RuCo2NiSi8 (space group Cm)
functional: MACE-MPA-0 (machine-learned potential)
remark: without LO-TO splitting
highest optical phonon frequency at Γ: 360 cm^-1

AgIn2 (space group R3m), at 1 GPa
functional: PBE
lattice constant a: 3.391 Å
lattice constant c: 21.03 Å
density: 8.031 g/cm3
mean nearest-neighbor separation: 2.958 Å
d_min(In–first shell): 2.956 Å
d_max from In to its first coordination shell: 3.391 Å

antiperovskite Sc3BIn (space group Pm-3m)
functional: PBEsol
remark: doubtful: differences from other cells or methods may come from unequal k-meshes, smearings or other settings
K0: 83 GPa

LuTaS2Se2 (space group Pm)
functional: LDA
remark: doubtful: it includes the strain energy of another functional's geometry
formation energy: -1.3 eV atom⁻¹